First-principles data

In4N2PAs (space group P3m1) | optB86b-vdW | near-Fermi-level density of states (DOS, window half-width ≈ 0.4 eV): 0.105 states/eV per atom
La1 Rh2 Ti2 (100) surface (space group I4/mmm), d_slab = 4.3 Å | DFT (PBEsol) | work function: 3.67 eV
ordered Ta₀.₃₇₅Nb₀.₆₂₅ (space group Im-3m) | PET-OMat-S (machine-learned potential) | cell volume per atom: 18.3 Å³/atom
ordered In₀.₂₅Ga₀.₇₅, (100)-oriented film, approximately 8 Å in thickness, {110}-oriented in the parent tetragonal frame, zinc in place of the outermost gallium | AM05 (remark: doubtful) | near-Fermi-level density of states (DOS, window half-width ≈ 0.2 eV): 0.408 states/eV per atom
Ag3 Au2 (space group C2/m), neutral Ag-site vacancy (site 2 of 2), 30-atom supercell, Ag-rich conditions | HSE06 hybrid DFT (remark: doubtful: it includes the strain energy of another functional's geometry) | defect formation energy: 0.81 eV
Mn1 Nb1 O4 (space group I-4m2) | DFT (PBEsol) | unit-cell parameter a: 3.895 Å | lattice parameter c: 9.407 Å | crystallographic density Dx: 4.929 g/cc | ⟨dNN⟩: 1.982 Å | closest atom–atom distance: 1.982 Å; vs experiment: Mn1 Nb1 O4 (rutile, P42/mnm): density = 5.02 g/cm³ (293 K, pycnometry)
Ag2TeSe4 (space group Pbam), P substituting for Se (2-fold site), 1 in 16 | r2SCAN meta-GGA | d_avg (doped site to nearest atom): 2.150 Å
Ir7 Mn1 (space group I4/mmm), neutral Mn-site vacancy, 32-atom host supercell | r2SCAN meta-GGA | near-Fermi-level density of states (DOS, window half-width ≈ 0.4 eV): 0.963 states/eV per atom | spin polarisation near the Fermi level: 7.99 % | cell spin magnetic moment: 3.7 Bohr magnetons | maximum local spin moment: 3.776 Bohr magnetons
O4 V1 W1 (space group P-42₁m) | MACE-MPA-0 (machine-learned potential) (remark: doubtful: it relaxed to a cell whose proportions differ from the given one's by over 8%) | cell volume per atom: 11.5 Å³/atom
Au2Sb (space group P63/mmc), (0001) surface, 17.1 Å film | HSE06 hybrid DFT | calculated band gap: 0.00 eV
In3 S4 (space group P-1), neutral S-site vacancy (4-fold site), 35-atom host supercell | r2SCAN meta-GGA | average nearest-neighbor outward relaxation at the defect site: -0.385 Å | largest atomic shift in the host crystal: 1.026 Å
Ge1 Sc1 Se1 (100) surface (space group P4/nmm), d_slab = 9.2 Å | DFT (PBEsol) | near-Fermi-level density of states (DOS, window half-width ≈ 0.2 eV): 0.388 states/eV per atom
S5 Se5 Sn3 Zr2 (space group P3m1), Br incorporated on the S sublattice (site 3 of 5), on 1 of 15 sublattice sites | DFT-LDA (remark: doubtful: the moment doesn't fit the electron count, so bands are partly filled on this k-mesh) | cell spin magnetic moment: 0.580 Bohr magnetons | maximum local spin moment: 0.101 Bohr magnetons
Cl6 Mg2 Mn1, neutral Mn on the Mg site in a sheet, 27-atom host supercell | DFT (PBEsol) | calculated widest DOS gap near the Fermi level EF: 1.794 eV | calculated energy of the lowest unoccupied state relative to the highest occupied state: 1.794 eV
Au1 Ba3 (space group Cmcm) | PET-OMAD-S (machine-learned potential) (remark: doubtful: it relaxed to a cell whose proportions differ from the given one's by over 8%; without LO-TO splitting) | highest optical phonon frequency at Γ: 85 1/cm
Ge4 N3 Sc10 (space group I4/mmm), C incorporated on the N sublattice (site 1 of 2), on 1 of 6 sublattice sites | HSE06 hybrid DFT | energy of substitution: 1.85 eV